r2SCAN gives Cs<sub>4</sub>MnS<sub>4</sub> in P-1 a maximum magnetic moment on an individual atom of 4.09 Bohr magnetons, a spontaneous magnetization of 0.00 T and a min(E<sub>non</sub>-FM) − E<sub>FM</sub> of -143 meV per magnetic atom. r2SCAN predicts that Fe<sub>4</sub>(OH)<sub>3</sub>Cl<sub>5</sub> in P1 has a maximum magnetic moment on an individual atom of 3.39 Bohr magnetons, a spontaneous magnetization of 0.00 T and a min(E<sub>non</sub>-FM) − E<sub>FM</sub> of -2 meV per magnetic atom. r2SCAN+U gives MnTcBr<sub>6</sub> in P312 a maximum magnetic moment on an individual atom of 4.54 Bohr magnetons, a spontaneous magnetization of 0.11 T and a min(E<sub>non</sub>-FM) − E<sub>FM</sub> of -38.3 meV per magnetic atom. r2SCAN+U predicts that RaMnO3 in P63/mmc has a maximum magnetic moment on an individual atom of 2.55 Bohr magnetons, a spontaneous magnetization of 0.00 T and a min(E<sub>non</sub>-FM) − E<sub>FM</sub> of -103 meV per magnetic atom.